| Crystal | Symmetry | Case | Functional | Remark | Result |
|---|---|---|---|---|---|
| W2Ta2Sc3RbO16 (100) | P2/c, monoclinic | - | DFT (r2SCAN) | - | semilocal ionisation energy 3.32 eV; semilocal electron affinity -0.55 eV |
| Ba2Sr2O(O2)3 | P4/mmm | (001) surface | DFT (r2SCAN) | the crystal distorts in a learned potential | semilocal ionisation energy 4.54 eV; semilocal electron affinity 2.15 eV |
| TlAl3P4S16 | P-4 | (110) surface | r2SCAN+rVV10 | - | semilocal ionisation energy 6.83 eV; semilocal electron affinity 4.83 eV |
| GaLa4N5 (100) | Cmc2_1, orthorhombic | - | r2SCAN+rVV10 | about 0.7 eV more on a face of like energy | semilocal ionisation energy 2.69 eV; semilocal electron affinity 1.31 eV |
| Zn2SiO4 phase II (110) | - | atoms: as cut, against: CdTe | r2SCAN+rVV10 | - | semilocal ionisation energy 8.55 eV; semilocal electron affinity 5.17 eV; barrier for electrons from CdTe without a hybrid -0.84 eV; barrier for holes from CdTe without a hybrid 3.04 eV; limiting barrier from CdTe without a hybrid -0.84 eV |
| CuK2P (100) | Cmcm, orthorhombic | - | r2SCAN+rVV10 | - | semilocal ionisation energy 1.56 eV; semilocal electron affinity 0.26 eV |
| Mo3NiF20 (001) | P-1, triclinic | - | r2SCAN+U+rVV10 | about 0.7 eV less on a face of like energy | semilocal ionisation energy 9.76 eV; semilocal electron affinity 7.85 eV |
| W2KO4F5 (001) | P2/c, monoclinic | - | r2SCAN+rVV10 | - | semilocal ionisation energy 9.49 eV; semilocal electron affinity 6.18 eV |
| RbLiSc2O4 | P63/mmc | (0001) surface | r2SCAN+rVV10 | - | semilocal ionisation energy 1.23 eV; semilocal electron affinity -2.87 eV |
| CdZnO2HF (0001) | R-3m, rhombohedral | - | r2SCAN+rVV10 | - | semilocal ionisation energy 8.24 eV; semilocal electron affinity 6.31 eV |
| WAc6O12 (21-31) | R-3, rhombohedral | against: Si | r2SCAN+rVV10 | about 0.3 eV less on a face of like energy | semilocal ionisation energy 5.47 eV; semilocal electron affinity 2.05 eV |
| WV2O8 (0001) | P-3m1, trigonal | - | r2SCAN+rVV10 | - | semilocal ionisation energy 9.10 eV; semilocal electron affinity 7.00 eV |
| BiYO4 (123) | I4_1/a, tetragonal | - | r2SCAN+rVV10 | - | semilocal ionisation energy 6.44 eV; semilocal electron affinity 5.01 eV |
| Cs2CaGeTe2Se2 | Fmm2 | (010) surface | r2SCAN+rVV10 | - | semilocal ionisation energy 3.64 eV; semilocal electron affinity 2.18 eV |
| RhScTe (110) | F-43m, cubic | atoms: as cut | r2SCAN+rVV10 | - | semilocal ionisation energy 3.74 eV; semilocal electron affinity 2.88 eV |
| Ta2HfMgO8 (010) | C2/c, monoclinic | against: SiC | DFT (r2SCAN) | - | semilocal ionisation energy 7.65 eV; semilocal electron affinity 2.84 eV |
| Th2LaCsO6 (001) | C2/m, monoclinic | - | DFT (r2SCAN) | - | semilocal ionisation energy 1.96 eV; semilocal electron affinity -1.36 eV |
| CuScK2P2 (001) | P-4m2, tetragonal | - | r2SCAN+rVV10 | - | semilocal ionisation energy 1.58 eV; semilocal electron affinity 0.08 eV |
| Zn2PCl (101) | I-42d, tetragonal | - | DFT (r2SCAN) | from the mean of two faces 0.4 eV apart | semilocal ionisation energy 5.78 eV; semilocal electron affinity 3.38 eV |
| LiCs2SiSe (001) | P-42m, tetragonal | - | r2SCAN+rVV10 | - | semilocal ionisation energy 1.57 eV; semilocal electron affinity -0.17 eV |
| BaK2O2 (01-12) | P-3m1, trigonal | - | r2SCAN+rVV10 | - | semilocal ionisation energy 2.74 eV; semilocal electron affinity -0.03 eV |
| KCuZrSe3 | Cmcm | (010) surface, atoms: as cut, against: TiO2 | r2SCAN+rVV10 | - | semilocal ionisation energy 1.33 eV; semilocal electron affinity 0.84 eV; barrier for electrons from rutile TiO2 without a hybrid 4.51 eV; barrier for holes from rutile TiO2 without a hybrid -6.24 eV; limiting barrier from rutile TiO2 without a hybrid -6.24 eV |
| NaTl2CdP3O12 (110) | C2/c, monoclinic | - | r2SCAN+rVV10 | - | semilocal ionisation energy 7.46 eV; semilocal electron affinity 5.27 eV |
| Lu2Pr2BaO7 (100) | Cmc2_1, orthorhombic | against: Si | r2SCAN+rVV10 | from the mean of two faces 0.5 eV apart; 4f levels left out | semilocal ionisation energy 3.80 eV; semilocal electron affinity -0.42 eV |
| SrHfB2O6 (10-12) | P-31c, trigonal | - | r2SCAN+rVV10 | - | semilocal ionisation energy 7.36 eV; semilocal electron affinity 1.60 eV |
| Mg3Te2Se (010) | Cc, monoclinic | atoms: as cut, against: InP | r2SCAN+rVV10 | - | semilocal ionisation energy 5.25 eV; semilocal electron affinity 2.31 eV; barrier for electrons from InP without a hybrid 2.01 eV; barrier for holes from InP without a hybrid -0.13 eV; limiting barrier from InP without a hybrid -0.13 eV |
| Li2MgGeSe4 | Pmn21 | (010) surface, against: water | r2SCAN+rVV10 | - | semilocal ionisation energy 5.92 eV; semilocal electron affinity 3.67 eV |
| AlSi2O5F (001) | P-1, triclinic | - | r2SCAN+rVV10 | - | semilocal ionisation energy 8.96 eV; semilocal electron affinity 2.07 eV |
| Rb6ZnAs2Te | R-3m | (0001) surface | r2SCAN+rVV10 | - | semilocal ionisation energy 2.42 eV; semilocal electron affinity 1.36 eV |
| BaCaCuGaO3S | P4/nmm | (001) surface | r2SCAN+rVV10 | - | semilocal ionisation energy 1.70 eV; semilocal electron affinity 0.13 eV |
| ScAlTeS2 | P-3m1 | (0001) surface | r2SCAN+rVV10 | about 2.3 eV less on a face of like energy | semilocal ionisation energy 7.37 eV; semilocal electron affinity 5.18 eV |
| NiSnF8 | C2/m | (100) surface | r2SCAN+rVV10 | - | semilocal ionisation energy 10.11 eV; semilocal electron affinity 9.46 eV |